the gas-phase reaction [AlMe2(OAc)]2 → 2 AlMe2(OAc) / ωB97M-V//PBE0-D3(BJ) (remark: not checked against measurements) / dissociation enthalpy at 298 K: 120.5 kJ/mol / Gibbs free energy change of the reaction at 298 K and 1 bar: 67 kJ/mol / Gibbs free energy change of the reaction at 500 K and 1 bar: 28 kJ/mol / Gibbs free energy change of the reaction at 700 K and 1 bar: -11 kJ/mol
gas-phase reaction [BiCl3]2 → 2 BiCl3 / PBE0-D3(BJ) (remark: not checked against measurements) / dissociation enthalpy at 298 K: 47.9 kJ/mol / reaction entropy ΔSr (298 K, 1 bar): 154 J/(mol K)
gas-phase reaction [Y(tBu)3]2 → 2 Y(tBu)3 / ωB97M-V//PBE0-D3(BJ) (remark: not checked against measurements) / dissociation enthalpy at 298 K: 193.8 kJ/mol / Gibbs free energy change of the reaction at 298 K and 1 bar: 120 kJ/mol / Gibbs free energy change of the reaction at 500 K and 1 bar: 71 kJ/mol / Gibbs free energy change of the reaction at 700 K and 1 bar: 24 kJ/mol
gas-phase reaction Al2(CH3)6 → 2 Al(CH3)3 / ωB97M-V//PBE0-D3(BJ) in PySCF (remark: not checked against measurements) / enthalpy of dissociation at 298 K: 88.0 kJ/mol
gas-phase reaction [CuEt]2 → 2 CuEt / ωB97M(2)//PBE0-D3(BJ) (remark: not checked against measurements; the dimer is a loose pair) / dissociation enthalpy at 298 K: 140.0 kJ/mol
gas-phase reaction [BMe2Et]2 → 2 BMe2Et / ωB97M(2)//PBE0-D3(BJ) (remark: not checked against measurements; the dimer is a loose pair) / dissociation enthalpy at 298 K: 9.6 kJ/mol
gas-phase reaction [Ag(NMe2)]2 → 2 Ag(NMe2) / r2SCAN-D4//PBE0-D3(BJ) (remark: not checked against measurements) / dissociation enthalpy at 298 K: 181.9 kJ/mol
gas-phase reaction [In(OMe)3]2 → 2 In(OMe)3 / ωB97M(2)//PBE0-D3(BJ) (remark: not checked against measurements) / dissociation enthalpy at 298 K: 228.4 kJ/mol
the gas-phase reaction [GaCl]2 → 2 GaCl / CCSD(T)//PBE0-D3(BJ) / dissociation enthalpy at 298 K: 56.4 kJ/mol
gas-phase reaction [AlH2Me]2 → 2 AlH2Me / r2SCAN-D4//PBE0-D3(BJ) (remark: not checked against measurements) / dissociation enthalpy at 298 K: 157.6 kJ/mol
gas-phase reaction Rh2Cl6 → 2 RhCl3 / ωB97M-V//PBE0-D3(BJ) (remark: not checked against measurements; a ground state's spin is unsure) / enthalpy of dissociation at 298 K: 191.8 kJ/mol
gas-phase reaction [Ti(OH)4]2 → 2 Ti(OH)4 / PBE0-D3(BJ) (remark: not checked against measurements) / dissociation enthalpy at 298 K: 76.6 kJ/mol / reaction entropy ΔSr (298 K, 1 bar): 187 J/(mol K)
gas-phase reaction Nb2Cl10 → 2 NbCl5 / ωB97M(2)//PBE0-D3(BJ) (remark: not checked against measurements) / enthalpy of dissociation at 298 K: 68.3 kJ/mol
gas-phase reaction [Zn(NH2)2]2 → 2 Zn(NH2)2 / r2SCAN-D4//PBE0-D3(BJ) (remark: not checked against measurements) / dissociation enthalpy at 298 K: 136.8 kJ/mol
gas-phase reaction [LuEt3]2 → 2 LuEt3 / ωB97M-V//PBE0-D3(BJ) (remark: not checked against measurements) / dissociation enthalpy at 298 K: 225.5 kJ/mol / Gibbs free energy change of the reaction at 298 K and 1 bar: 170 kJ/mol / Gibbs free energy change of the reaction at 500 K and 1 bar: 130 kJ/mol / Gibbs free energy change of the reaction at 700 K and 1 bar: 90 kJ/mol
gas-phase reaction [In(NH2)3]2 → 2 In(NH2)3 / PBE0-D3(BJ) (remark: not checked against measurements) / dissociation enthalpy at 298 K: 188.5 kJ/mol / reaction entropy ΔSr (298 K, 1 bar): 171 J/(mol K)
gas-phase reaction [Sc(OEt)3]2 → 2 Sc(OEt)3 / PBE0-D3(BJ) (remark: not checked against measurements) / dissociation enthalpy at 298 K: 264.6 kJ/mol / reaction entropy ΔSr (298 K, 1 bar): 262 J/(mol K)
the gas-phase reaction [In(OEt)]2 → 2 In(OEt) / CCSD(T)//PBE0-D3(BJ) (remark: not checked against measurements) / dissociation enthalpy at 298 K: 160.4 kJ/mol
gas-phase reaction [Ti(CF3)4]2 → 2 Ti(CF3)4 / ωB97M(2)//PBE0-D3(BJ) (remark: not checked against measurements; the functionals disagree widely; a species has a lower, rearranged form) / dissociation enthalpy at 298 K: 255.9 kJ/mol
gas-phase reaction [TaEt5]2 → 2 TaEt5 / PBE0-D3(BJ) (remark: not checked against measurements; the dimer is a loose pair) / dissociation enthalpy at 298 K: 12.0 kJ/mol / reaction entropy ΔSr (298 K, 1 bar): 139 J/(mol K)
the gas-phase reaction [InBr]2 → 2 InBr / ωB97M-V//PBE0-D3(BJ) / dissociation enthalpy at 298 K: 83.1 kJ/mol / Gibbs free energy change of the reaction at 298 K and 1 bar: 44 kJ/mol / Gibbs free energy change of the reaction at 500 K and 1 bar: 14 kJ/mol / Gibbs free energy change of the reaction at 700 K and 1 bar: -15 kJ/mol
gas-phase reaction [In(NH2)]2 → 2 In(NH2) / ωB97M-V//PBE0-D3(BJ) (remark: not checked against measurements) / dissociation enthalpy at 298 K: 116.3 kJ/mol / Gibbs free energy change of the reaction at 298 K and 1 bar: 67 kJ/mol / Gibbs free energy change of the reaction at 500 K and 1 bar: 33 kJ/mol / Gibbs free energy change of the reaction at 700 K and 1 bar: 0.0 kJ/mol
gas-phase reaction [In(OiPr)3]2 → 2 In(OiPr)3 / PBE0-D3(BJ) (remark: not checked against measurements) / dissociation enthalpy at 298 K: 219.1 kJ/mol / reaction entropy ΔSr (298 K, 1 bar): 194 J/(mol K)
gas-phase reaction [Cu(OMe)]2 → 2 Cu(OMe) / r2SCAN-D4//PBE0-D3(BJ) (remark: not checked against measurements) / dissociation enthalpy at 298 K: 222.0 kJ/mol